First-principles data

Compound, Symmetry, Case, Functional, Remark, Result
isolated Al adatom on Ti(0001) under 1.5% biaxial tensile strain, -, -, transition-state theory on r2SCAN+rVV10 with PBEsol's prefactor, "not checked against measurements; only a scale, as the barrier is under 3 kT", rate per path of hopping in the easiest direction (25 °C) 3.4e+12 s⁻¹; rate per path of hopping in the easiest direction (100 °C) 3.6e+12 s⁻¹; rate per path of hopping in the easiest direction (250 °C) 3.8e+12 s⁻¹; rate per path of hopping in the easiest direction (400 °C) 3.9e+12 s⁻¹
tetragonal strontium titanate, I4/mcm, "substitutional silver impurity at the titanium site, charge +1, atom: O with 1 Ag at 1.98 Å, 1 Ti at 2.01 Å and 4 Sr at 2.61 to 2.94 Å, 2.0 Å from the defect", HSE06 ΔSCF on r2SCAN geometries, "such values missed their lab check; metastable, as the same atoms form a lower defect; less sure, as charge may have moved towards the hole", core-level O 1s binding-energy shift (relative to the same site in the perfect crystal) 0.25 eV; core-level O 1s binding-energy shift (relative to the mean over O's sites in the perfect crystal) 0.25 eV
In-Zn-O in the amorphous phase (In:Zn at. ratio 1:5), -, "Zn atom (bonded to 5 O; 3.43 Å from the defect) at interstitial H (charge -1; as a hydroxyl; nearest metals Zn at 2.4 Å, Zn at 2.6 Å, Zn at 2.7 Å, Zn at 2.9 Å and Zn at 3.0 Å)", r²SCAN, "not checked against measurements; a learned potential made the glass; it may ionize in a larger cell; metals trap two of the electrons, and in HSE06 such forms are almost never as stable as charge +1; without the cell's charged background, about 0.2 eV higher per unit of positive charge; with the core hole its sign may differ", initial-state Zn 1s binding-energy shift (relative to its element's mean in the defect-free film) -0.43 eV; initial-state Zn 1s binding-energy shift (relative to the same atom without the defect) 0.07 eV
hexagonal TaN (tantalum nitride), P-62m, "lanthanum diffusion by exchange with a vacancy, replacing tantalum, with a tantalum-site vacancy as its partner", PBEsol on r2SCAN geometries, not checked against measurements; a structure wasn't relaxed in its final electronic state; activation energies built on it missed their lab check, migration barrier (along [001]) 5.51 eV; upper bound on the migration barrier (in all three dimensions) 5.97 eV; top of the highest hop in which the guest moves (above the lowest guest-vacancy pair) 4.84 eV
rutile SnO2, P42/mnm, "Mn on Sn's site, net spin 4 μB at charge +1 and 3 μB at charge 0", DD-r2SCAN, from an extrapolated curve; such values missed their lab check, "relaxation energy (charge +1, from the geometry of charge 0) 1.11 eV; Huang Rhys factor (charge +1, from the geometry of charge 0) 32"
m-hafnium oxide, -, "complex of a substitutional tantalum impurity at the hafnium site and a substitutional carbon impurity at the oxygen site, charge 0, spin 1/2, on the O site with 4 Hf at a mean 2.20 Å, about C1 symmetry, nucleus: Ta with 6 O at 1.96 to 2.26 Å and 1 C at 2.03 Å, part of the defect, 2.03 Å from the atom with the most spin", HSE, transition-metal guests' couplings missed their lab check; this charge is never the stable one; the PAW potential made test molecules' isotropic parts too large; the isotropic part lacks core polarization; in a test radical the isotropic part was over 25% off the all-electron value, principal ¹⁸¹Ta hyperfine value (smallest in size) -58.5 MHz; principal ¹⁸¹Ta hyperfine value (middle in size) -67.9 MHz; principal ¹⁸¹Ta hyperfine value (largest in size) -72.2 MHz
reconstructed clean β-Si₃N₄(0001), -, "one impact of a neutral 50 eV Ar atom, incident at 75° from the normal, on a line that passes 0.98 Å from N at the top and 1.38 Å from Si 0.6 Å below the top, slab at 0 K, depths below the host's highest atom, negative above it", r2SCAN molecular dynamics, "one trajectory, not a mean", distance from the projectile to its nearest atom (at 0.8 fs) 3.42 Å; distance from the projectile to its nearest atom (at 5 fs) 3.19 Å; distance from the projectile to its nearest atom (at 9.2 fs) 3.08 Å; distance from the projectile to its nearest atom (at 13.4 fs) 3.11 Å; distance from the projectile to its nearest atom (at 17.6 fs) 3.19 Å; distance from the projectile to its nearest atom (at 21.8 fs) 2.95 Å
cleavage of the In–As bond by HF in water for the In(OH)₂(H₂O)-AsH₂ cluster model of InAs, -, "1 M etchant, 4 more waters treated explicitly, bond from the metal to the incoming group forms first", r2SCAN-D4/SMD//B3LYP-D4, "this method missed its lab check; the change with temperature is unreliable; the metal has fewer neighbors than in many solids, so may react far more easily than its film; the metal may hold too few waters; ωB97M-V's barriers on metals are below measured ones", "log10 of the Eyring rate per bond in s⁻¹ (80 °C, 1 mol/L of etchant) -0.2"
"2×1-reconstructed silicon (100) surface with each dimer capped by one NH₂ and one H, every NH₂ at the same end along the row", -, "reaction N-H* + SiH2(NEt2)2 → N-SiH2(NEt2)* + HNEt2 (first ligand exchange), 1.18 nm² supercell", HSE06-D3(BJ)//r2SCAN+rVV10 with a ωB97M-V cluster correction, r2SCAN+rVV10 missed its lab check on barriers; a higher saddle may lie on the way; crowded by its periodic images; the by-product is still bonded, reverse barrier (from the adsorbed products) 0.52 eV
gaseous Ga(SiH3), -, name: (silyl)gallium, binary-encounter-Bethe (BEB) theory on G0W0 levels//ωB97X-D3(BJ), not checked against measurements, electron energy at the peak of the ionization cross section 55 eV
decomposition of SiH₂Br* to SiH₂* and Br* on the Sc/Si-terminated (010) surface of ScSi indexed with c < a < b, -, -, RPBE//rev-vdW-DF2, not checked against measurements; a bond is so stretched that an adsorbate may be little more than its pieces, reaction energy (each species adsorbed separately) -0.83 eV
sublimation Ta2(C3H9NSi)2(NMe2)6(s) → Ta2(C3H9NSi)2(NMe2)6(g) (C3H9NSi has SMILES C[Si](C)(C)[N-2]), -, 6 formula units per primitive cell of the P-1 molecular crystal, r2SCAN+rVV10//rev-vdW-DF2, the same calculation in rev-vdW-DF2 missed its lab check on differences between like compounds, static sublimation energy (no vibrations) 144.5 kJ/mol; sublimation enthalpy at 298 K (estimated as the static energy minus 2RT) 139.6 kJ/mol
monoclinic ZrO2, P21/c, "Al on Zr's site next to N on O's site, charge -1, spin 1/2, on the O site with 3 Zr at a mean 2.09 Å, about C1 symmetry, nucleus: Zr with 6 O at 2.05 to 2.31 Å and 1 N at 2.22 Å, 2.22 Å from the atom with the most spin", PBEsol on HSE06 geometries, this charge is never the stable one, quadrupole coupling eQVzz/h of ⁹¹Zr -24.1 MHz; net spin on the atom (in its Voronoi cell) -0.006 electrons
the reaction CH3CH2CH2CH3* → CH3CH2CH2CH2* + H* on Al/Ru-terminated RuAl(110), -, -, rev-vdW-DF2, this method missed its lab check, activation barrier from the adsorbed reactant 0.64 eV; energy of the transition state relative to the gas-phase reactant -0.01 eV
interstitial hydrogen near the interface between Si₃N₄ and Si(111), -, "d = 2.4 Å into Si from interface 1, 1-fold Si coordination for q = +1, 1-fold for q = -1", TASK, one site in one model; a metastable level in HSE06; the same calculation in HSE06 missed its lab check, transition level above valence band of Si (0/-1) 0.78 eV
(0001) surface of GaN with an F : top-Ga ratio of 3 : 4, -, "reaction Ga* + F* + SiBr4(g) → GaBr* + SiFBr3(g) at a top Ga atom (originally bonded to 3 N and 3 F), 1.40 nm² surface cell", r2SCAN+rVV10, not checked against measurements; the polar slab has an unscreened field, reaction energy of the ligand's uptake -1.24 eV